Ta2Mo (I4/mmm) was studied in r2SCAN+rVV10, where its density equals 14.94 g/cm³, its energy above competing phases equals -2 meV/atom, its cohesive energy equals 7.72 eV/atom and its states at Fermi level equals 0.91 per eV per atom.